When Sn on C's site in 4H-SiC [P63mc] (4H polytype, hexagonal (h) C site, charge +2, no free-carrier scattering, 1e20 defects/cm³, averaged over directions) is calculated with PBEsol (partly with r2SCAN force constants) + T-matrix and Boltzmann transport (remark: the same calculation in r2SCAN missed its lab check on dopants that give free carriers; the defect's scattering is probably a little low; rough, as its electronic state depends on the k-points; the force constants are rough; sensitive to a small gap between the defect's levels), the reduction in lattice thermal conductivity at 300 K is 77 % and the 300 K thermal resistivity rise due to defects is 8.0 m K/kW.